Within DFT-HSE06, a Mg–Cl defect pair (Mg_Zr–Cl_O) in monoclinic zirconium dioxide (charge -2, spin 1/2, on the O site with 3 Zr at a mean 2.09 Å, about C1 symmetry, nucleus: Zr with 7 O at 2.07 to 2.27 Å, 3.18 Å from the atom with the most spin) (remark: hardly checked against measurements for such a metal; much of the isotropic part may be the PAW potential's error; the isotropic part is numerically unsure by about 3 MHz; the orbital term is left out, and may be large; the isotropic part lacks core polarization) is found to have a ⁹¹Zr isotropic hyperfine coupling constant of 29.4 MHz.